NbCrB4 [P6/mmm] by r2SCAN -> CIE L* 78, color coordinate a* 5, colour coordinate b* 4, C* 6
MgTiPd [P4/nmm] by r2SCAN -> CIE L* 84, color coordinate a* -3, colour coordinate b* 1, C* 3
Pd9Ga2Sb [P4/mmm, No. 123] by r2SCAN -> CIE L* 84, color coordinate a* -1, colour coordinate b* 1, C* 2
VNi4Zn [C2/m] by r2SCAN -> CIE L* 85, color coordinate a* -1, colour coordinate b* 1, C* 1
Ca2AgGa [Fm-3m] by r2SCAN -> CIE L* 70, color coordinate a* 3, colour coordinate b* -11, C* 11
UCo2Si2 [I4/mmm] by r2SCAN -> CIE L* 76, color coordinate a* -2, colour coordinate b* 3, C* 4
Y12Cu6Ga [Im-3, No. 204] by r2SCAN -> CIE L* 78, color coordinate a* 0.00, colour coordinate b* 2, C* 2
YIrSi [P4/nmm, No. 129] by r2SCAN -> CIE L* 73, color coordinate a* 3, colour coordinate b* -1, C* 3